Computed values

We ran HSE06 on the (100) face of CuZn$_{3}$Ga (Cmcm) (6.4 Å film) (remark: doubtful: it includes the strain energy of another functional's geometry) and found that its surface energy is 0.79 J/m².

When the (100) face of Hf$_{3}$CoGe$_{2}$ (Pnma) (15.8 Å film) is calculated with HSE06 (remark: doubtful: it includes the strain energy of another functional's geometry), the surface energy is 1.87 J/m².

We ran PBEsol on the (10$\bar{1}$0) face of Mg$_{2}$RuGa (P6$_{3}$/mmc) (3.7 Å film) and found that its surface energy is 1.32 J/m².

When the (010) face of ZrTi$_{5}$C$_{6}$ (C2/m) (13.9 Å film) is calculated with PBEsol, the surface energy is 3.89 J/m².

When the (110) face of TiNiAl$_{2}$ (P4/mmm) (6.0 Å film) is calculated with r²SCAN (remark: doubtful: it includes the strain energy of another functional's geometry), the surface energy is 1.92 J/m².

When the (11$\bar{2}$0) face of rubidium calcium chloride (R3c) (3.8 Å film) is calculated with HSE06, the surface energy is 0.25 J/m².

When the (100) face of BaIr$_{2}$BAs (I4mm) (6.0 Å film) is calculated with r2SCAN+SOC (remark: doubtful: it includes the strain energy of another functional's geometry), the surface energy is 1.32 J/m².

We ran HSEsol on the (001) surface of Cs2Hg3Ge2S8 (P-1) (8.5 Å film) (remark: doubtful: it includes the strain energy of another functional's geometry) and found that its surface energy is 0.32 J/m².

We ran PET-OMAD-S (machine-learned potential) on the (001) surface of Rh8Sn (I4/mmm) (5.8 Å film) and found that its surface energy is 2.28 J/m².

We ran PBEsol on the (001) face of rubidium tetrabromoaurate (P2$_{1}$/c) (4.4 Å film) and found that its surface energy is 0.08 J/m².

When the (110) face of IrAu$_{8}$ (I4/mmm) (18.2 Å film) is calculated with LDA (remark: doubtful: it includes the strain energy of another functional's geometry), the surface energy is 1.66 J/m².

We ran vdW-DF3-opt1 on the (001) face of lithium superoxide (Pbca) (11.0 Å film) (remark: doubtful: it includes the strain energy of another functional's geometry) and found that its surface energy is 0.48 J/m².

We ran bond-order (force field) on the (010) face of Cd$_{3}$Se$_{2}$Te (Imm2) (13.2 Å film) and found that its surface energy is 0.71 J/m².

When the (101) face of Ti$_{2}$Ta$_{2}$NbRu$_{5}$ (P4/mmm) (12.0 Å film) is calculated with MACE-MPA-0 (machine-learned potential), the surface energy is 2.54 J/m².

When the (110) face of V$_{5}$Mo$_{3}$ (P4/mmm) (6.4 Å film) is calculated with PBEsol, the surface energy is 2.94 J/m².

When the (100) face of Pt$_{5}$Cu (C2/m) (11.6 Å film) is calculated with PBEsol, the surface energy is 2.13 J/m².

We ran PBEsol on the (001) surface of CdTe (Pnma) (15.3 Å film) and found that its surface energy is 0.19 J/m².

When the (0001) face of MoPd$_{2}$ (R$\bar{3}$m) (13.5 Å film) is calculated with MEAM (force field), the surface energy is 1.11 J/m².

We ran r²SCAN on the (110) face of LaAgInGa (F$\bar{4}$3m) (10.0 Å film) and found that its surface energy is 0.72 J/m².

When the (11$\bar{2}$0) face of InSn (P$\bar{6}$m2) (14.6 Å film) is calculated with HSE06 (remark: doubtful: it includes the strain energy of another functional's geometry), the surface energy is 0.38 J/m².

We ran r2SCAN+SOC on the (110) face of CaScZnGa (F$\bar{4}$3m) (7.3 Å film) (remark: doubtful: it includes the strain energy of another functional's geometry) and found that its surface energy is 0.97 J/m².

When the (001) face of yttrium orthoaluminate (Pnma) (7.7 Å film) is calculated with BEEF-vdW (remark: doubtful: it includes the strain energy of another functional's geometry), the surface energy is 1.46 J/m².

We ran PET-OMat-S (machine-learned potential) on the (100) face of ordered W$_{0.75}$Mo$_{0.25}$ (I4/mmm) (11.1 Å film) and found that its surface energy is 3.10 J/m².

We ran vdW-DF3-opt2 on the (100) face of AgCuIn$_{2}$S$_{4}$ (I$\bar{4}$2m) (8.5 Å film) (remark: doubtful: it includes the strain energy of another functional's geometry) and found that its surface energy is 1.02 J/m².